Computed values

ωB97X-D3(BJ) predicts that the pre-reaction complex of the gas-phase protolysis WO(OH)2F2 + H2O → WO(OH)3F + HF (singlet state) has a ΔS(298 K, 1 bar) relative to separated reactants of -140.3 J/(mol K) and a Hirshfeld charge of the first reactant fragment of -0.20 e.

r2SCAN+rVV10 on rev-vdW-DF2 geometries gives an ordered monolayer of the phosphonic acid C6H2F5O3P (R-PO(OH)2 → RPO3H* + ½ H2, R = pentafluorophenyl) on adsorbate-free Rh(111) surface (molecular coverage 2.68 nm⁻², 1 per periodic cell) (remark: not checked against measurements) a SAM formation energy per molecule vs the unfunctionalized surface and gas-phase precursor (negative if exothermic) of -2.11 eV and a Φ_bare of 5.24 eV.

r²SCAN gives Sn on Si's site next to interstitial F in diamond cubic Si [Fd-3m] (net spin 0 μB at charge +1 and 1 μB at charge 0, in a metastable form at charge +1) (remark: it has rearranged away from the named sites; one charge is never the lowest (negative U); the pair isn't bound at some charges; from an extrapolated curve; such values missed their lab check) a structural relaxation energy of the q = 0 state from the atomic positions of the q = +1 state of 0.04 eV and a Huang–Rhys factor in charge state 0, starting from the geometry of charge state +1 of 4.9.

r²SCAN gives Fe impurity in cubic TaC [Fm-3m] (rich limits from the elemental reference phases or the onset of spontaneous vacancy formation, neglecting secondary compound phases) (remark: not checked against measurements) an activation energy for interstitial diffusion at equilibrium under Ta-rich conditions, referenced to the most stable site of 5.78 eV and an activation energy for interstitial diffusion at equilibrium under C-rich conditions, referenced to the most stable site of 6.41 eV.

LC-ωPBE-D3(BJ)/SMD//B3LYP-D4 gives the reaction of H3PO4 with Ge(OH)F2–OSiH3 (model compound for oxidized SiGe) that cleaves the Ge–O linkage in aqueous solution (3 added explicit waters, c(etchant) = 1 mol/L, along the associative path) (remark: this method missed its lab check) a reactant-complex free energy at 25 °C, referenced to the free reactants of 12.7 kJ/mol, a first transition-state free energy with respect to infinitely separated reactants (germanium–oxygen bond formation and hydrogen transfer, 25 °C) of 16.2 kJ/mol, a relative Gibbs energy of intermediate 1 (adduct, 25 °C, separated reactants = 0) of -4.3 kJ/mol, a free energy of the second transition state (formation of the Ge–O bond) relative to the isolated reactants at 25 °C of 6.2 kJ/mol, a relative Gibbs energy of the adduct INT2 (25 °C, separated reactants as zero) of -13.9 kJ/mol and a Gibbs free energy of the third intermediate (adduct) relative to the separated reactants at 25 °C of -6.0 kJ/mol.

RPBE on r2SCAN geometries predicts that vacancy-mediated cadmium diffusion in cubic RuSi [Pm-3m] (Si-site substitutional–vacancy pair, vacancy also on the Si site) (remark: not checked against measurements; may not be converged with the cell's size) has a solute–vacancy binding energy (positive = attractive) of -0.08 eV.

HSE06 on r2SCAN geometries gives an O atom (bonded to 3 Ga; 3.34 Å from the defect) at an O vacancy holding one H (charge +1; as H on metal; the missing O was bonded to 2 Ga and 1 Zn; nearest metals Ga at 1.6 Å, Zn at 2.3 Å, Ga at 2.8 Å, Ga at 2.8 Å and Ga at 3.2 Å) in amorphous ternary oxide containing gallium and zinc in a mole ratio of 5 to 1 (remark: such values missed their lab check; a learned potential made the glass) a C_Q(¹⁷O) of 5.59 MHz.

TASK on r2SCAN geometries predicts that Ge:Be (Fd-3m, [Be] = 6.8×10²⁰ cm⁻³, 1.56% of Ge sites) (neutral dopants in a periodic supercell, undoped r2SCAN lattice parameters, without SOC, CBM taken at L) (remark: not checked against measurements) has an EV − EF of 0.529 eV and a conduction band edge energy measured from the Fermi level of 1.266 eV.

rev-vdW-DF2 gives gaseous Ga(C13H30N3S)(Me)2 (C13H30N3S has SMILES CC(C)(C)N=S(C)(=NC(C)(C)C)[N-]C(C)(C)C) (from the crystal with space group P21/c, 8 formula units per primitive cell, hypothetical packing copied from the Al analogue, an ordered model of a disordered crystal) a permanent dipole moment of 1.58 D, a mean bond length ⟨d(Ga–N)⟩ of 2.016 Å and a mean bond length ⟨d(Ga–C)⟩ of 1.979 Å.

rev-vdW-DF2 gives adsorbed SiH3 on Si-terminated Mo3Si(110) carrying 17.7 pre-adsorbed F per nm² (surface cell area 1.35 nm²) (remark: this method missed its lab check on clean surfaces; the surface itself rearranges; the layer rearranges into a higher form than its reference, and a lower one may exist) a reaction energy of formation from gaseous SiH4 and gaseous H2 of 1.43 eV and an adsorption energy relative to that on the clean surface (positive = destabilized) of 2.61 eV.

LAK on r2SCAN geometries gives an O atom (bonded to 2 In and 1 Ga; 2.63 Å from the defect) at interstitial H (charge -1; as a hydroxyl; nearest metals Ga at 2.4 Å, In at 2.5 Å, In at 2.6 Å, Ga at 2.6 Å and Ga at 2.8 Å) in amorphous ternary oxide containing indium and gallium in a mole ratio of 1 to 1 (remark: such values missed their lab check; a learned potential made the glass; it may ionize in a larger cell; metals trap two of the electrons, and in HSE06 such forms are almost never as stable as charge +1; includes a lasting rearrangement of the glass) a C_Q(¹⁷O) of 2.79 MHz.

r²SCAN predicts that Cd on Ga's site next to interstitial Be in wurtzite GaN [P63mc] (charge +1) (remark: such values missed their lab check, which had only other elements) has a mean initial-state Ga 2p binding energy shift of 2 atoms at 2.0 Å from the defect centre, relative to the pristine crystal of 0.94 eV, a ΔEB(Ga 2p) w.r.t. perfect bulk (initial-state approx., 1 atom, 2.2 Å from defect center) of 0.58 eV, an average initial-state Ga 2p core-level shift (CLS, binding-energy scale) from pristine bulk for 2 atoms in the shell 3.9 Å from the defect center, lower in value of the shell's 2 environments of 0.73 eV, an initial-state chemical shift of the gallium 2p binding energy, referenced to the perfect lattice, for the atom with the higher value of 2 distinct kinds lying 3.9 Å from the centre of the defect of 1.08 eV and a ΔEB(Ga 2p) w.r.t. perfect bulk (initial-state approx., 1 atom, 4.8 Å from defect center) of 0.70 eV.

HSE06 on r2SCAN geometries gives the recoil ejection of HfF2 from the surface of fluorinated (001) surface of monoclinic HfO2 with 7.6 bridging F per nm² (collective kick of the HfF2 unit (shared ligands in) along the surface normal, outward, 4 Hf–O and 2 F–Hf bonds to the surface, Hf at −1.13 Å relative to the highest atom, 1.06 nm² cell, 0 K) (remark: not checked against measurements; may be of another electronic state than r2SCAN's) an energy to remove a neutral HfF2 fragment to infinity without any relaxation of 17.38 eV.

harmonic transition-state theory on RPBE//rev-vdW-DF2 predicts that the reaction Ni(CH2CHCH2)(Cp)* → Ni(Cp)* + CH2CHCH2* on Si-terminated NiSi2(111) precovered with 5.2 CH2CHCH2 per nm² (surface cell area 1.15 nm²) (remark: the surface itself rearranges; the layer rearranges into a lower form than its reference; the barrier may be too high, as the path starts above the reactants' lowest state; counts from the reactant's rearranged layer; the top may be too high, as its layer is in a higher form than the reactant's; the search may have missed a lower arrangement of the layer; the path may rise further; a lower path may have been missed; only an estimate, as no saddle converged; may be too fast, as any rise to the separated fragments isn't counted; the reactant is unbound in this method, so this means little) has a log10 kf(200 °C) in s⁻¹ of -42.3, a log10 kf(300 °C) in s⁻¹ of -33.0 and a log10 kf(400 °C) in s⁻¹ of -26.4.

optB88-vdW//rev-vdW-DF2 gives the reaction Ir(acac)3* → Ir(CH3C(O)CC(CH3)O)(acac)2* + H* on Ir(211) precovered with 5.5 CO per nm² (1.82 nm² cell, acac: acetylacetonate) (remark: the same calculation in rev-vdW-DF2 missed its lab check on clean surfaces' barriers) an activation energy (Ea) relative to the adsorbed reactant state of 0.55 eV and an ETS(covered) − ETS(clean), both relative to the gas phase of 0.80 eV.

harmonic transition-state theory on optB88-vdW//rev-vdW-DF2 gives the reaction Ru(CH2CHCH2)2(cod)* → Ru(cyclo[CCH2CH2CHCHCH2CH2CH])(CH2CHCH2)2* + H* on Ru(0001) precovered with 7.5 CO per nm² (1.59 nm² cell, cod: 1,5-cyclooctadiene) (remark: the same calculation in rev-vdW-DF2 missed its lab check on clean surfaces' barriers; the barrier may be too high, as the path starts above the reactants' lowest state; may be too fast, as any rise to the separated fragments isn't counted) a log10 kf(200 °C) in s⁻¹ of -4.7, a log10 kf(300 °C) in s⁻¹ of -1.6 and a log10 kf(400 °C) in s⁻¹ of 0.5.

rev-vdW-DF2 predicts that CoCp(CO)2 adsorbed on Co/Si-terminated CoSi(100) precovered with 5.1 I per nm² (surface cell area 1.56 nm²) (remark: a rough estimate, and no saddle) has an energy required to push the molecule through the adsorbed layer, relative to the gas of 1.17 eV.

r²SCAN gives an O atom (bonded to 2 In and 2 Zn; 3.29 Å from the defect) at an O vacancy (charge 0; the missing O was bonded to 4 Zn; nearest metals Zn at 1.6 Å, Zn at 1.7 Å, Zn at 1.8 Å, Zn at 2.0 Å and Zn at 3.4 Å) in amorphous In-Zn oxide (In:Zn = 1:5) (remark: such values missed their lab check; a learned potential made the glass) a C_Q(¹⁷O) of 2.89 MHz and an EFG asymmetry parameter η of 0.26.

r²SCAN predicts that the (N_O–Y_Ge) defect complex in α-quartz GeO2 (most stable configuration of each charge state) (remark: the pair may not be bound; not checked against measurements) has a relaxation volume for q = -2, EF at the VBM of 8.3 Å³, a V_rel (q = -2, EF = CBM) of -5.1 Å³, a linear strain dependence of the formation energy under in-plane biaxial tension on (001), defect charge -2, Fermi level pinned at the valence band edge of 4 meV/%, a strain derivative of the defect formation energy for uniaxial stress along [100] (tensile strain positive), charge state -2, EF at the VBM, minimum over defect orientations of -14 meV/% and a maximum strain derivative of the defect formation energy over orientations, uniaxial tension along [100], charge state -2, Fermi level at the VBM of 32 meV/%.

HISS gives the (V_N–H_i) defect complex in beta-Si3N4 (3-fold Si-coordinated N site, mean distance 1.73 Å, total magnetic moment 0 μB for q = 0 and 1 μB for q = -1, metastable configuration for q = -1) (remark: one charge is never the lowest (negative U); such values missed their lab check) a photon energy of vertical emission on electron capture at charge 0, if radiative of 0.33 eV, a vertical optical ionization energy, electron to the conduction band, initial charge state -1 of 2.17 eV, a vertical emission energy for radiative capture of a hole by the defect in charge state -1 of 4.46 eV and an E_opt (vertical), hole photoionization to the valence band from charge 0 of 6.29 eV.

r²SCAN gives the point defect C_O in HfZrO4 [Pc] (polar orthorhombic phase, Hf and Zr in alternate (001) planes, charge +3, at a 4-fold site of O, C1 symmetry, local vibrational mode: the 2nd highest of 2, an asymmetric O-C-O stretch) (remark: its lab check passed, but had no case like this) a mode frequency (harmonic) of 990 cm⁻¹ and a harmonic vibrational wavenumber after ¹²C → ¹³C isotopic substitution of the defect's C of 964 cm⁻¹.

RPBE on r2SCAN geometries gives an Be atom occupying an Ni site in amorphous Ni55W45 (mean of the per-site values) (remark: not checked against measurements; a learned potential made the glass; only 2 sites gave a value; sites were chosen for an easy hop of the host's atom) a binding energy to a neighboring Ni vacancy (positive = attractive) of -0.06 eV and an energy barrier for hopping into an adjacent Ni vacancy of 0.97 eV.

r2SCAN+rVV10 gives pyridine adsorbed on AlN(10-10), with one NH2 on each top Al and one H on each top N (non-dissociative adsorption, θ = 1.08 nm⁻²) a shortest donor-H-to-acceptor distance in N-H···N hydrogen bonds from the surface of 2.28 Å.

r2SCAN+rVV10 predicts that an α-In2Se3-type monolayer of Al2Se2Te (Se-Al-Te-Al-Se from the bottom) (in a form with sixfold metals and the middle anion off-centre, on its own relaxed lattice) (remark: not checked against measurements; the gap closes away from the polar form, so it's sensitive to the k-mesh) has a ΔE_tot w.r.t. the polar polymorph of -5.50 meV per 5-atom cell.

HSE06 on r2SCAN geometries gives an H atom (neighbours Zn at 1.71 Å (which has 3 O), Zn at 1.75 Å (3 O), In at 2.30 Å (2 O); nearest O at 2.82 and 2.95 Å) at an O vacancy holding one H (charge 0; as H on metal; the missing O was bonded to 1 In and 2 Zn; nearest metals Zn at 1.8 Å, Zn at 1.9 Å, In at 2.5 Å, Zn at 2.8 Å and In at 3.0 Å) in amorphous indium gallium zinc oxide with an atomic ratio of In:Ga:Zn = 1:1:4 (remark: a learned potential made the glass; this form is never the stable one in HSE06) a s-projected atomic spin population (PAW sphere) of 0.023 electrons.

harmonic transition-state theory on r2SCAN+rVV10//rev-vdW-DF2 predicts that Al(N(CH3)2)2(EtCp)* → Al(N(CH3)2)2* + (EtCp)* over IrAl(110), Al/Ir termination (remark: the same calculation in rev-vdW-DF2 missed its lab check on barriers; an adsorbate's ring lies on the surface, and has nearly left its metal) has a log10 kf(200 °C) in s⁻¹ of 5.5, a log10 kf(300 °C) in s⁻¹ of 7.0 and a log10 kf(400 °C) in s⁻¹ of 8.0.

r²SCAN gives O on Ge's site at the coherent twin boundary on (111) in Ge [Fd-3m] (charge 0) (remark: not checked against measurements) a segregation energy at the site closest to the fault plane (negative = bound) of -0.044 eV, an E_seg at the most stable site near the fault, negative for binding of -0.084 eV and a Δγ per 1% of sites (dilute random solution estimate) of -3.3 mJ/m².

HSE06 + transition-state theory with r2SCAN prefactors gives O-vacancy defect in an a-Ga-Zn-O film composition of Ga:Zn = 1:5 (atomic) (mean over samples) (remark: a learned potential made the glass; not checked against measurements) a log₁₀ Dq (cm² s⁻¹), q = +2, at 100 °C of -22.4.

PBE0-D3(BJ) on a saddle from the learned potential OrbMol-v2 gives the ligand redistribution Zr(C2H5)Cl3(g) + Zn(C2H5)2(g) → Zr(C2H5)2Cl2(g) + Zn(C2H5)Cl(g) (remark: not checked against measurements; DFT didn't confirm this saddle) a singlet transition-state energy without ZPE relative to the free reactants of -20.2 kJ/mol.

r2SCAN+rVV10 predicts that Mo_6/m-WO3(001) (clean surface) (lowest-energy geometry found, no chemical reaction with the support) (remark: this method missed its lab check; an atom lies within the surface; includes the cost of raising sunken adatoms to the surface; rests on an intact structure that is metastable against reacting with the surface) has an island binding energy per atom with respect to well-separated adatoms (> 0 if bound) of -0.34 eV and a reaction energy for cluster(N) → cluster(N−1) + isolated adatom, all adsorbed of -0.45 eV.

optB88-vdW//rev-vdW-DF2 predicts that an adlayer of tmeda on Al-terminated NiAl(100) (1.49 nm² cell, tmeda: tetramethylethylenediamine) (remark: not checked against measurements) has a mean energy of adsorption per adsorbed species at 0.7 nm⁻² (more negative = stronger binding, zero = unbound) of -1.89 eV, a mean energy of adsorption per adsorbed species at 1.3 nm⁻² (more negative = stronger binding, zero = unbound) of -1.76 eV and a mean energy of adsorption per adsorbed species at 2.7 nm⁻² (more negative = stronger binding, zero = unbound) of -1.36 eV.

r²SCAN predicts that a Ga atom (bonded to 4 O; 3.90 Å from the defect) at interstitial H (charge -1; as H on metal; nearest metals Ga at 1.6 Å, Ga at 2.3 Å, Ga at 2.4 Å, Ga at 2.8 Å and Ga at 3.0 Å) in amorphous In-Ga oxide (In:Ga = 1:5) (remark: such values missed their lab check; a learned potential made the glass; usually not the lowest form at this charge) has a ⁷¹Ga quadrupole coupling C_Q (eQV_zz/h) of -8.4 MHz and an EFG asymmetry parameter η of 0.64.